First-principles data

trigonal LaGeAsO<sub>6</sub> (P312, No. 149); HSE06; calculated band gap: 5.84 eV
orthorhombic strontium gallium oxide Sr<sub>5</sub>Ga<sub>6</sub>O<sub>14</sub> (Cmc2<sub>1</sub>, No. 36); HSE06; calculated band gap: 4.72 eV